DFT results

an O dangling bond (backed by one Ge) near the interface of GeO2 on Ge(110), 1.6 Å into the amorphous GeO2 from interface 1
functional: HISS
remark: one site in one model; the defect moves or rebonds away from this site; a nearby site is lower; a lower state of another sort isn't counted; its rebonding leaves an atom further out short of a bond; the same calculation in HSE06 missed its lab check
(0/-1) charge transition level above the Ge VBM: 0.90 eV

interstitial H near the Ge(001)/Al₂O₃ interface, 1.8 Å into the amorphous Al2O3 from interface 1, the upper (001) face of Ge against Al2O3, bonded to 1 O at charge +1, bonded to 1 O at charge -1
functional: DFT-HSE06
remark: one site in one model; the H stays a proton, with its electrons on the stack's own atoms; this method missed its lab check
(+1/-1) charge transition level above the Ge VBM: 0.59 eV
(+1/-1) charge transition level below the CBM of Ge: 0.07 eV
+1/-1 trap level above the valence band edge of amorphous Al₂O₃: 2.87 eV
(+1/-1) charge transition level below the CBM of amorphous Al₂O₃: 2.57 eV

V_O near the HfO₂/Ge(001) interface, 0.4 Å inside the amorphous HfO₂ layer from interface 1, the top (001) Ge face
functional: HISS
remark: one site in one model; one charge is only metastable; a nearby site is lower; a lower state of another sort isn't counted; includes a wider rearrangement of the stack; a lower structure may be missing; a broken-symmetry spin state; the same calculation in HSE06 missed its lab check
(+2/0) charge transition level above the Ge VBM: -0.06 eV

Ge vacancy near the SiO₂/Ge(001) interface, 3.4 Å on the Ge side of interface 1, site bonded to 4 Ge atoms
functional: DFT-r2SCAN
remark: one site in one model; one charge is only metastable; a nearby site is lower; a lower state of another sort isn't counted; not converged with the cell's size; the same calculation in HSE06 missed its lab check
(+1/0) charge transition level above the Ge VBM: -0.21 eV
(0/-1) charge transition level above the Ge VBM: -0.32 eV